Simulation summary

tetragonal rutile VO₂, ferromagnetically ordered
functional: r2SCAN
average DOS within approximately ±0.4 eV of the Fermi level: 0.445 states/eV per atom
spin polarization near the Fermi level: 99.97 %
max. atomic spin moment ms: 0.915 Bohr magnetons